| Crystal | Symmetry | Case | Theory | Remark | Result |
|---|---|---|---|---|---|
| monoclinic HfO2 | P21/c | Y on Hf's site, net spin 2 μB at charge +1 and 1 μB at charge 0 | HSE06 hybrid DFT | the same atoms are lower as another defect; such energies were too low in their lab check | vertical PL energy, conduction band electron captured by the defect at q = +1 4.19 eV |
| β-Si3N4 | P63/m | Pt on Si's site, net spin 1 μB at charge -3 and 0 μB at charge -4 | HISS | an unsure charge correction; such values missed their lab check | vertical PL energy, conduction band electron captured by the defect at q = -3 0.42 eV; vertical optical ionization energy, electron to the conduction band, initial charge state -4 2.91 eV; E$_{em}$^vert (h⁺ capture, initial q = -4) 3.71 eV; E$_{abs}$ for hole photoemission to the valence band from q = -3 (vertical) 6.20 eV |
| diamond-cubic Ge | - | gallium–vacancy pair (VGe–GaGe), spin-polarized, total moment 0 μB at charge state -1 and 1 μB at charge state -2 | DD-r2SCAN | the spin is unsure; depends on the cell's size; such values missed their lab check | vertical PL energy, conduction band electron captured by the defect at q = -1 0.33 eV; vertical optical ionization energy, electron to the conduction band, initial charge state -2 0.38 eV; E$_{em}$^vert (h⁺ capture, initial q = -2) 0.33 eV; E$_{abs}$ for hole photoemission to the valence band from q = -1 (vertical) 0.37 eV |
| 4H-SiC | P63mc | interstitial Ti, net spin 0 μB at charge +4 and 1 μB at charge +3 | HISS | an unsure charge correction; such values missed their lab check | vertical PL energy, conduction band electron captured by the defect at q = +4 2.94 eV; E$_{abs}$ for hole photoemission to the valence band from q = +4 (vertical) 0.74 eV |
| InGaZnO$_4$ | P2/m, #10 | manganese-on-gallium substitution (MnGa), cation-ordered cell, M = 2 μB at charge +2, M = 3 μB at charge +1 | r2SCAN meta-GGA | one charge would lose its carrier to a band; such energies were too low in their lab check | vertical PL energy, conduction band electron captured by the defect at q = +2 0.87 eV; E$_{abs}$ for hole photoemission to the valence band from q = +2 (vertical) 0.92 eV |
| zinc-blende SiGe | - | tantalum-on-silicon substitution (TaSi), ordered compound, not a random alloy, M$_{tot}$(q = +1) = 0 μB, M$_{tot}$(q = 0) = 1 μB, q = +1 in a local, not global, energy minimum | HISS | such values missed their lab check | vertical PL energy, conduction band electron captured by the defect at q = +1 1.13 eV; vertical optical ionization energy, electron to the conduction band, initial charge state 0 1.20 eV; E$_{em}$^vert (h⁺ capture, initial q = 0) 0.15 eV; E$_{abs}$ for hole photoemission to the valence band from q = +1 (vertical) 0.22 eV |
| bixbyite In$_2$O$_3$ | Ia$\bar{3}$, #206 | bismuth-on-indium substitution (BiIn), In sublattice position coordinated by 6 O atoms, mean separation 2.19 Å, total spin magnetization 0 μB (charge state +2), 1 μB (charge state +1), metastable state of the +2 defect | HSE06 hybrid DFT | the host also self-traps holes; such energies were too low in their lab check | E$_{em}$^vert (h⁺ capture, initial q = +1) 0.73 eV |
| alpha-quartz SiO$_2$ | P3$_2$21, #154 | nitrogen-on-oxygen substitution (NO), spin-polarized, total moment 1 μB at charge state 0 and 0 μB at charge state -1 | HISS | such values missed their lab check | vertical PL energy, conduction band electron captured by the defect at q = 0 3.03 eV; vertical optical ionization energy, electron to the conduction band, initial charge state -1 5.81 eV; E$_{em}$^vert (h⁺ capture, initial q = -1) 3.16 eV; E$_{abs}$ for hole photoemission to the valence band from q = 0 (vertical) 5.95 eV |
| C | Fd$\bar{3}$m, #227 | substitutional arsenic impurity (AsC), spin-polarized, total moment 0 μB at charge state +1 and 1 μB at charge state 0 | HSE06 hybrid DFT | such energies were too low in their lab check | vertical PL energy, conduction band electron captured by the defect at q = +1 0.11 eV; vertical optical ionization energy, electron to the conduction band, initial charge state 0 0.33 eV; E$_{em}$^vert (h⁺ capture, initial q = 0) 4.96 eV; E$_{abs}$ for hole photoemission to the valence band from q = +1 (vertical) 5.18 eV |
| α-Al$_2$O$_3$ | R$\bar{3}$c, #167 | chromium-on-aluminum substitution (CrAl), spin-polarized, total moment 1 μB at charge state +2 and 2 μB at charge state +1 | DD-r2SCAN | such values missed their lab check | vertical PL energy, conduction band electron captured by the defect at q = +2 8.20 eV; E$_{abs}$ for hole photoemission to the valence band from q = +2 (vertical) 1.94 eV |
| Si-I | - | copper–carbon complex (Cu$_\text{i}$–C$_\text{Si}$), spin-polarized, total moment 0 μB at charge state +1 and 1 μB at charge state 0 | HSE06 hybrid DFT | one charge is never the lowest (negative U); the pair isn't bound at some charges; such energies were too low in their lab check | vertical PL energy, conduction band electron captured by the defect at q = +1 0.11 eV; vertical optical ionization energy, electron to the conduction band, initial charge state 0 0.16 eV; E$_{em}$^vert (h⁺ capture, initial q = 0) 0.98 eV; E$_{abs}$ for hole photoemission to the valence band from q = +1 (vertical) 1.03 eV |
| zinc-blende GaAs | F-43m | interstitial Ir, net spin 2 μB at charge +1 and 1 μB at charge 0, in a metastable form at charge +1 | HISS | the spin is unsure; such values missed their lab check | vertical PL energy, conduction band electron captured by the defect at q = +1 0.90 eV; vertical optical ionization energy, electron to the conduction band, initial charge state 0 1.55 eV; E$_{em}$^vert (h⁺ capture, initial q = 0) 0.17 eV; E$_{abs}$ for hole photoemission to the valence band from q = +1 (vertical) 0.81 eV |